Computed values

1. tetragonal Co3CuAl2 intermetallic (P4mm), +3% biaxial strain in the (001) plane, other dimensions held: LDA computed band-gap energy 0.00 eV
2. rhombohedral MnMgC2O6 (R-3): HISS computed band-gap energy 6.66 eV